Computed values

## monoclinic Y<sub>2</sub>NbC<sub>2</sub> (space group C2/c, #15)
DFT-r2SCAN results
volumetric mass density: 5.60 g cm⁻³
decomposition energy ΔE<sub>d</sub> (compound minus competing phases): -14 meV atom⁻¹
E<sub>coh</sub>: 6.52 eV per atom
N(E<sub>F</sub>): 0.41 per eV per atom

## orthorhombic BiAsS<sub>3</sub> (space group Pnma, #62)
r2SCAN+rVV10 results
volumetric mass density: 5.09 g cm⁻³
decomposition energy ΔE<sub>d</sub> (compound minus competing phases): 45 meV atom⁻¹
E<sub>coh</sub>: 3.24 eV per atom

## monoclinic CaLaMgTaO<sub>6</sub> (space group Pc, #7)
r2SCAN+rVV10 results
volumetric mass density: 6.53 g cm⁻³
decomposition energy ΔE<sub>d</sub> (compound minus competing phases): -25 meV atom⁻¹
E<sub>coh</sub>: 6.83 eV per atom

## trigonal Ta<sub>3</sub>VCr<sub>7</sub>Al (space group P3m1, #156)
DFT-r2SCAN results
volumetric mass density: 10.04 g cm⁻³
decomposition energy ΔE<sub>d</sub> (compound minus competing phases): 155 meV atom⁻¹
E<sub>coh</sub>: 4.66 eV per atom
N(E<sub>F</sub>): 0.66 per eV per atom